First-principles data

With r²SCAN+rVV10, we obtain for a free-standing (101) film of 5 cation layers cut from polar orthorhombic (Pca21) HfO2 (polar axis c, bare) (remark: not checked against measurements; it may have no barrier to the lower form; only metastable; the k-mesh can miss a band edge) an ionization potential of the positively poled surface of 5.39 eV, an ionisation energy at the polarisation's negative face of 6.59 eV, a χ (P⁺ surface) of 1.83 eV, an electron affinity of the negative polar surface of 3.03 eV and a calculated energy gap (counting any surface states) of 3.56 eV.

With r²SCAN+rVV10, we obtain for a slab model of the orthorhombic Pbcn ZrO2 (001) surface (free-standing, 4 cation layers) (hkl relative to a 5.0 Å × 5.6 Å × 5.2 Å cell, unpassivated) (remark: not checked against measurements; the Pbcn crystal isn't quite a minimum; the film left that phase as it relaxed, and what it became depends on the search; the k-mesh can miss a band edge) an ionisation potential averaged over the two faces of 7.21 eV, an EA (average of both surfaces) of 2.74 eV and a calculated energy gap (counting any surface states) of 4.47 eV.

With one-shot HSE06 on r²SCAN+rVV10 orbitals and geometries, we obtain for a slab model of the orthorhombic Pbcn Hf0.5Zr0.5O2 (100) surface (free-standing, 6 cation layers) (clean film at a biaxial strain of +1.5%, Hf planes alternating with Zr planes, indexed to a 4.9 × 5.7 × 5.2 Å bulk cell) (remark: this method missed its lab check; the k-mesh can miss a band edge) an IP (bulk VBM, average of both sides) of 8.72 eV.

Calculations on a free-standing rutile (P42/mnm) TiO2(101) slab with 6 cation layers (2×1 slab, +2 O (as peroxide) per surface per 50 Å² cell) with one-shot HSE06 on r²SCAN+rVV10 orbitals and geometries (remark: not checked against measurements; the k-mesh can miss a band edge) yield an ionisation potential averaged over the two faces of 8.01 eV.